Li2CaZrAs4 (space group P4mm), -0.75% biaxial strain in the (110) plane | LAK | cell volume per atom: 19.4 Å³/atom
AgSc₄AlSe₈ (space group P-42m), -1.2% [100] uniaxial strain | DFT-PBEsol | cell volume per atom: 27.4 Å³/atom
TiWCSi (space group R3m), under biaxial strain of +2.4% in the (0001) plane | PET-MAD-S 1.6 (machine-learned potential) | cell volume per atom: 13.3 Å³/atom
Ge₄SSe₂Te (space group P2/m), pressure: 1.5 GPa | DFT (r2SCAN) | cell volume per atom: 22.1 Å³/atom
double perovskite Ba₂InNbO₆ | MACE-MPA-0+D3(BJ) (machine-learned potential) | cell volume per atom: 14.6 Å³/atom
MoCrSb₄ (space group Cm) | DFT (r2SCAN) | cell volume per atom: 21.9 Å³/atom
TaMo₆Cr (space group C2/m), C2/m site ordering | MACE-MPA-0 (machine-learned potential) | cell volume per atom: 15.6 Å³/atom
TiP2O6F2 (space group P-3) | r2SCAN+D3(BJ) | cell volume per atom: 12.7 Å³/atom
TiFePd2 (space group I4/mmm) | hybrid DFT (HSE06) | cell volume per atom: 14.6 Å³/atom
Pt₂CoRu₅Al₈ (space group I4/mmm), under biaxial strain of +1% in the (100) plane | DFT (r2SCAN) | cell volume per atom: 13.4 Å³/atom
Mg₂PbZnTe₄ (space group Pm), +0.5% [100] uniaxial strain | DFT (r2SCAN) | cell volume per atom: 34.2 Å³/atom
FeIr₄In₃ (space group P4/mmm), under biaxial strain of -1.2% in the (001) plane | DFT (r2SCAN) | cell volume per atom: 15.9 Å³/atom